We ran r2SCAN+rVV10 on K3Au [Pnma] and found that its energy of formation is -0.1 eV per atom.
We ran r2SCAN+U on CsRbV2F6 [P63/mmc] and found that its largest atomic moment is 2.24 μB, its magnetisation is 0.00 T and its lead of parallel spins over the best other order is -94 meV per magnetic atom.
We ran HSE06 hybrid DFT on Ga₂AuCsS₄ [P2/m, #10] and found that its calculated least direct gap is 4.05 eV and its calculated band gap with spin-orbit coupling is 3.90 eV.
When L12 Rh₃Hf is calculated with r2SCAN meta-GGA, the energy of formation is -0.8 eV per atom.
We ran BEEF-vdW on ordered W₀.₅Mo₀.₅O₃ [Pmn2₁, #31] and found that its density is 5.46 g/cm³ and its energy above competing phases is 39 meV/atom.
When the (101̄1) Be₃HgI₆ surface [R3̄, #148] is calculated with r2SCAN+rVV10, the surface energy is 0.2 J/m².
When the (001) PdCo₃Te₄ surface [P4̄2m, #111] (slab: large) is calculated with RPBE, the adsorption energy of H by RPBE is 0.42 eV, the adsorption energy of OOH by RPBE is 4.36 eV and the adsorption energy of H less that of OOH by RPBE is -3.94 eV.
When Sc5Zr3N8 [R-3m] is calculated with r2SCAN+rVV10, the energy of formation is -2.2 eV per atom.
When Ti₇Si₁₆TeO₄₈ [P2, #3] is calculated with r2SCANh, the net moment is 0.0 μB per atom.
We ran r2SCAN+rVV10 on Rb2SrB3CN2 [P1] and found that its density is 2.32 g/cm³, its energy above competing phases is 65 meV/atom, its cohesive energy is 5.13 eV/atom and its states at Fermi level is 0.27 per eV per atom.
When Ti₅O₇N₂ [C2/m, #12] is calculated with r2SCAN meta-GGA (remark: no self-trapped carrier was found), the electron self-trapping energy is 0.00 eV.
We ran HSE06 hybrid DFT on Hf₁₃AuZn₁₄O₄₂ [P1, #1] and found that its energy of formation is -2.5 eV per atom.